* InGaZnO4 in a low-density amorphous state at 5.24 g/cm³, O atom (bonded to 2 Ga and 2 Zn at 1.87 to 2.27 Å), pristine, quenched model 6: r²SCAN with semicore states (remark: such values missed their lab check; a learned potential made the glass) ¹⁷O quadrupole coupling C_Q (eQV_zz/h) 4.58 MHz
* interstitial H near the orthorhombic Hf0.5Zr0.5O2(100)/amorphous SiO2 interface, on the a-SiO2 side, 2.7 Å from interface 2, bonds: 1 O at charge +1, 1 Si and 1 Zr at charge -1: TASK (remark: one site in one model; its depth differs with its charge; the same calculation in HSE06 missed its lab check) trap energy above the o-Hf0.5Zr0.5O2 valence band maximum, +1/-1 transition 3.97 eV
* dissociative electron ionisation of an isolated YI3 molecule into YI2⁺, atomic iodine and 2 outgoing electrons: r²SCAN-D4//ωB97X-D3(BJ) (remark: not checked against measurements) thermodynamic threshold energy at 0 K 10.30 eV
* amorphous SiO2, reaction Si-O + HCl → Si-Cl + H-O of one molecule with one Si-O bond, at one 1.62 Å bond picked as typical, with the attacked Si bonded to 4 O, and the leaving O to 2 Si at an angle of 142° to the bond: r²SCAN+rVV10 (remark: this method missed its lab check on reaction energies; a learned potential made the glass) product-state energy with the free molecule plus empty glass as the zero of energy (negative = more stable) 1.19 eV